| Crystal | Case | Theory | Remark | Result |
|---|---|---|---|---|
| aminated monoclinic HfO2(001) with 3.8 × 10¹⁴ cm⁻² bridging NH2 and 3.8 × 10¹⁴ cm⁻² bridging OH | Mo(CO)6 adsorbed, 1.06 nm² cell | transition-state theory on r2SCAN+rVV10 | not checked against measurements; the slab has a lower form | Arrhenius activation energy of molecular desorption (250 °C) 0.53 eV; log10 of the prefactor of molecular desorption in s⁻¹ (250 °C) 16.9; log10 of the rate constant of molecular desorption in s⁻¹ (150 °C) 10.6; log10 of the rate constant of molecular desorption in s⁻¹ (250 °C) 11.8; log10 of the rate constant of molecular desorption in s⁻¹ (350 °C) 12.6 |
| amorphous Al2O3 film surface with an areal OH density of 7.2/nm² | reaction [C8H17O3P]H* + MoO2Cl2 → [C8H17O3P]MoO2Cl* + HCl at a full inhibitor layer of octylphosphonic acid (bound by OctPO3H2 → OctPO3H2*; 4.5 per nm²), less one molecule per cell,, 1.11 nm² cell | optB88-vdW//r2SCAN+rVV10 | not checked against measurements; from a constrained structure, not a true saddle; one patch of a glass that a learned potential made; the products lie above the transition state; the reference layer relaxed to a lower form; the slab has a lower form | transition-state energy (relative to the separated reactants) -0.37 eV |
| SiOCH model surface of methylated a-SiO2 (2.8 Si-CH3/nm², 1.4 OH/nm²) | reaction O-H* + NiCp2 → O-Ni(C5H5)* + CpH (NiCp2 = bis(cyclopentadienyl)nickel), 1.45 nm² cell, gas at 10 Pa | transition-state theory on optB88-vdW//r2SCAN+rVV10 | r2SCAN+rVV10 missed its lab check on sticking probabilities; its electronic state is in doubt; one patch of a glass that a learned potential made; the slab may have a lower form | log10 of the net rate per site in s⁻¹, ignoring competing reactions (150 °C) -0.5; log10 of the net rate per site in s⁻¹, ignoring competing reactions (250 °C) -0.5; log10 of the net rate per site in s⁻¹, ignoring competing reactions (350 °C) -0.5; log10 of the net rate per site in s⁻¹, ignoring competing reactions (450 °C) -0.4 |
| bare Cu(111) surface | RuO4 adsorbed on a full inhibitor layer of butyltrihydroxysilane (bound by Si(nBu)(OH)3 → SiC4H11O3* + ½ H2; 5.4 per nm²), 1.48 nm² cell, gas at 10 Pa | transition-state theory on r2SCAN+rVV10 | not checked against measurements; the reference layer relaxed to a lower form; with estimated vibrations | log10 of the equilibrium fractional coverage by the intact molecule, ignoring reactions (250 °C) -6.7 |
| bare Mo(110) surface | AlCl3 adsorbed on a full inhibitor layer of aniline (bound by aniline → C6H6N* + ½ H2; 2.6 per nm²), 1.54 nm² cell | rev-vdW-DF2//r2SCAN+rVV10 | not checked against measurements | molecular adsorption energy (negative if bound) -1.62 eV |
| bare Ru(0001) | reaction Co(iPr-amd)2 → C16H33CoN4* + H* (by C-H scission; Co(iPr-amd)2 = bis(N,N'-diisopropylacetamidinato)cobalt), 1.57 nm² cell | r2SCAN+rVV10 | this method missed its lab check on barriers; the adsorbed molecule has a nearly broken bond | activation barrier (from the adsorbed state) 0.46 eV |
| model native oxide of Cu: Cu2O(100), bridging OH coverage 5.6 per nm² | reaction O-H* + MoO2(acac)2 → O-MoO2(acac)* + Hacac (MoO2(acac)2 = bis(acetylacetonato)dioxomolybdenum), 1.43 nm² cell, gas at 10 Pa | transition-state theory on rev-vdW-DF2//r2SCAN+rVV10 | this method missed its lab check on sticking probabilities; a lower path may exist; crowded by its periodic images; the saddle covers only part of the step | Arrhenius activation energy of the reaction from the adsorbed state (250 °C) 0.59 eV; log10 of the rate constant of the reaction from the adsorbed state in s⁻¹ (250 °C) 7.3; log10 of the reaction probability per collision (250 °C) -3.2 |
| clean TiN(100) surface | (cyclopentadienyl)indium adsorbed on a full inhibitor layer of aniline (bound by aniline → C6H6N* + ½ H2; 4.5 per nm²), less one molecule per cell,, 1.78 nm² cell | transition-state theory on optB88-vdW//r2SCAN+rVV10 | not checked against measurements; its electronic state is in doubt; with estimated vibrations | Arrhenius activation energy of molecular desorption (250 °C) 0.52 eV; log10 of the rate constant of molecular desorption in s⁻¹ (150 °C) 9.8; log10 of the rate constant of molecular desorption in s⁻¹ (250 °C) 11.1; log10 of the rate constant of molecular desorption in s⁻¹ (350 °C) 11.8 |
| NH2/NH-terminated amorphous Si3N4 (4.3 NH2/nm², 4.3 NH/nm²) | reaction [C9H21NO3Si]H* + Ru(EtCp)2 → [C9H21NO3Si]Ru(EtCp)* + EtCpH (Ru(EtCp)2 = bis(ethylcyclopentadienyl)ruthenium) at a full inhibitor layer of (3-aminopropyl)triethoxysilane (bound by APTES → SiC9H22NO3* + H*; 1.7 per nm²), less one molecule per cell,, 1.16 nm² cell, gas at 10 Pa | transition-state theory on rev-vdW-DF2//r2SCAN+rVV10 | not checked against measurements; its edge-sharing tetrahedra may be unusually reactive; one patch of a glass that a learned potential made; the slab has a lower form; with estimated vibrations | log10 of the rate constant of the reaction from the adsorbed state in s⁻¹ (250 °C) -16.9 |
| bare W(110) surface | reaction Hf(NMe2)4 → C8H23HfN4* + H* (by C-H scission; Hf(NMe2)4 = tetrakis(dimethylamido)hafnium) at a full inhibitor layer of pinacolborane (bound by HBpin → BC6H12O2* + ½ H2; 2.7 per nm²), 1.48 nm² cell, gas at 10 Pa | transition-state theory on r2SCAN+rVV10 | not checked against measurements; a product has no bond to the surface, and might desorb; assumes that the H is carried off; with estimated vibrations | log10 of the net rate per site in s⁻¹, ignoring competing reactions (150 °C) -23.8; log10 of the net rate per site in s⁻¹, ignoring competing reactions (250 °C) -20.5; log10 of the net rate per site in s⁻¹, ignoring competing reactions (350 °C) -18.3 |
| H-passivated Si(110) with a single H bonded to every outermost Si atom | reaction Si-H* + Hf(MeCp)2Me(OMe) → Si-Hf(MeCp)2Me* + MeOH (Hf(MeCp)2Me(OMe) = methoxo(methyl)bis(methylcyclopentadienyl)hafnium), 1.25 nm² cell | rev-vdW-DF2//r2SCAN+rVV10 | r2SCAN+rVV10 missed its lab check on barriers; a lower path may exist; the saddle may be that of another motion | activation barrier (from the adsorbed state) 2.23 eV; transition-state energy (relative to the separated reactants) 1.66 eV |
| chlorine-passivated Si0.5Ge0.5(100)-(2×1) surface with a single Cl on every dimer atom | reaction Si3H8 → SiH(SiH3)2* + H*, 1.22 nm² cell | r2SCAN+rVV10 | this method missed its lab check on barriers; one random arrangement of the alloy | activation barrier (from the adsorbed state) 1.71 eV; transition-state energy (relative to the separated reactants) 1.40 eV |